{"formula": "SrNi₂Ag₃", "sg": "P6/mmm", "case": "(0001) biaxial strain, ε = +1%", "xc": "DFT-PBEsol", "energy difference ΔE with respect to the unstrained lattice [meV per atom]": 1.725, "average of the two in-plane principal stresses (tension taken as positive) [GPa]": 1.458}
{"formula": "epsilon-InSe", "sg": "P6̄m2", "case": "(0001) biaxial strain, ε = +3%", "xc": "DFT (LDA)", "energy difference ΔE with respect to the unstrained lattice [meV per atom]": 11.01, "average of the two in-plane principal stresses (tension taken as positive) [GPa]": 2.066}
{"formula": "ordered Cd₀.₅Zn₀.₅Te", "sg": "R3m", "case": "shear strain of +2.4% between the [11̄00] and [0001] directions", "xc": "bond-order (force field)", "energy difference ΔE with respect to the unstrained lattice [meV per atom]": 1.149, "shear stress σs [GPa]": 0.497}
{"formula": "Cs2HgO2", "sg": "I4/mmm", "case": "-2% biaxial strain in the (001) plane", "xc": "DFT-PBEsol", "energy difference ΔE with respect to the unstrained lattice [meV per atom]": 2.323, "average of the two in-plane principal stresses (tension taken as positive) [GPa]": -0.661}
{"formula": "Ge₂BiSb₃Te₈", "sg": "Cm", "case": "-1.6% uniaxial deformation along [100]", "xc": "MACE-MPA-0 (machine-learned potential)", "energy difference ΔE with respect to the unstrained lattice [meV per atom]": 0.908, "uniaxial stress (tension positive) [GPa]": -0.542}
{"formula": "Pt7Ni", "sg": "P2/m", "case": "-2% biaxial strain in the (001) plane", "xc": "MEAM (force field)", "energy difference ΔE with respect to the unstrained lattice [meV per atom]": 14.08, "average of the two in-plane principal stresses (tension taken as positive) [GPa]": -8.071}
{"formula": "TaNb2B2", "sg": "P4/mbm", "case": "+3% biaxial strain in the (001) plane", "xc": "PET-OMAD-S (machine-learned potential)", "energy difference ΔE with respect to the unstrained lattice [meV per atom]": 30.16, "average of the two in-plane principal stresses (tension taken as positive) [GPa]": 12.21}
{"formula": "BaSrZr₂O₆", "sg": "Amm2", "case": "(001) biaxial strain, ε = +1.2%", "xc": "rigid-ion Morse (force field)", "remark": "doubtful", "energy difference ΔE with respect to the unstrained lattice [meV per atom]": 4.295, "average of the two in-plane principal stresses (tension taken as positive) [GPa]": 3.855}
{"formula": "Sc2Ru3Ni3C2", "sg": "P-4m2", "case": "-2% biaxial strain in the (001) plane", "xc": "MACE-MPA-0 (machine-learned potential)", "energy difference ΔE with respect to the unstrained lattice [meV per atom]": 12.33, "average of the two in-plane principal stresses (tension taken as positive) [GPa]": -8.257}
{"formula": "Cu₃NbSe₃S", "sg": "R3m", "case": "(112̄0) biaxial strain, ε∥ = +2%, ε⊥ = 0", "xc": "PET-MAD-S 1.6 (machine-learned potential)", "energy difference ΔE with respect to the unstrained lattice [meV per atom]": 4.576, "average of the two in-plane principal stresses (tension taken as positive) [GPa]": 1.598}
{"formula": "HfTi3O8", "sg": "C222", "case": "+1.5% biaxial strain in the (100) plane", "xc": "GFN1-xTB (tight binding)", "energy difference ΔE with respect to the unstrained lattice [meV per atom]": 2.700, "average of the two in-plane principal stresses (tension taken as positive) [GPa]": 2.707}
{"formula": "2H-ZnS", "case": "(0001) biaxial strain, ε∥ = -1.5%, ε⊥ = 0", "xc": "DFT-PBE", "energy difference ΔE with respect to the unstrained lattice [meV per atom]": 5.299, "average of the two in-plane principal stresses (tension taken as positive) [GPa]": -2.659}
{"formula": "cubic diamond (C)", "case": "(001) biaxial strain, ε = -1%", "xc": "PBE+D3(BJ)", "energy difference ΔE with respect to the unstrained lattice [meV per atom]": 4.254, "average of the two in-plane principal stresses (tension taken as positive) [GPa]": -12.11}
{"formula": "Cr3Si-type Mo₃Pt", "case": "(111) biaxial strain, ε = +1%", "xc": "EAM (force field)", "energy difference ΔE with respect to the unstrained lattice [meV per atom]": 3.661, "average of the two in-plane principal stresses (tension taken as positive) [GPa]": 3.680}
{"formula": "KIr₄O₈", "sg": "I4/m", "case": "(001) biaxial strain, ε = -1%", "xc": "PET-OMAD-S (machine-learned potential)", "energy difference ΔE with respect to the unstrained lattice [meV per atom]": 1.532, "average of the two in-plane principal stresses (tension taken as positive) [GPa]": -2.018}
{"formula": "4H-SiC", "case": "-2% uniaxial deformation along [112̄0]", "xc": "MACE-MPA-0 (machine-learned potential)", "energy difference ΔE with respect to the unstrained lattice [meV per atom]": 5.495, "uniaxial stress (tension positive) [GPa]": -8.353}
{"formula": "Sb₂S₃", "case": "nanosheet, uniaxial strain of +2% in the sheet plane, transverse to the shortest primitive vector", "xc": "DFT (LDA)", "energy difference ΔE with respect to the unstrained lattice [meV per atom]": 0.594, "uniaxial stress (tension positive) [N/m]": 0.242}
{"formula": "HfWO₄", "sg": "Pc", "case": "(001) biaxial strain, ε∥ = +1%, ε⊥ = 0", "xc": "MACE-MPA-0 (machine-learned potential)", "energy difference ΔE with respect to the unstrained lattice [meV per atom]": 3.090, "average of the two in-plane principal stresses (tension taken as positive) [GPa]": 4.204}
{"formula": "CaIn2Si2", "sg": "P4mm", "case": "-1% biaxial strain in the (001) plane", "xc": "DFT-r2SCAN", "energy difference ΔE with respect to the unstrained lattice [meV per atom]": 1.878, "average of the two in-plane principal stresses (tension taken as positive) [GPa]": -1.120}
{"formula": "BaSrTa₂O₆", "sg": "Amm2", "case": "+1.6% uniaxial deformation along [100]", "xc": "DFT-PBE", "energy difference ΔE with respect to the unstrained lattice [meV per atom]": 2.500, "uniaxial stress (tension positive) [GPa]": 3.846}
{"formula": "La₂Ag₄PbGa", "sg": "R3̄m", "case": "shear strain of +1.8% between the [11̄00] and [0001] directions", "xc": "PET-OMat-S (machine-learned potential)", "energy difference ΔE with respect to the unstrained lattice [meV per atom]": 0.023, "shear stress σs [GPa]": 0.036}
{"formula": "Zn₄S₃O", "sg": "P3m1", "case": "(0001) biaxial strain, ε = +2%", "xc": "DFT-PBEsol", "energy difference ΔE with respect to the unstrained lattice [meV per atom]": 5.464, "average of the two in-plane principal stresses (tension taken as positive) [GPa]": 2.929}
{"formula": "fluorite-type CoSi₂", "case": "(001) biaxial strain, ε = -3%", "xc": "GFN1-xTB (tight binding)", "energy difference ΔE with respect to the unstrained lattice [meV per atom]": 10.40, "average of the two in-plane principal stresses (tension taken as positive) [GPa]": -4.111}
{"formula": "SnSi₂CGe₂", "sg": "Cm", "case": "(001) biaxial strain, ε = +1.2%", "xc": "DFT-r2SCAN", "energy difference ΔE with respect to the unstrained lattice [meV per atom]": 2.929, "average of the two in-plane principal stresses (tension taken as positive) [GPa]": 2.170}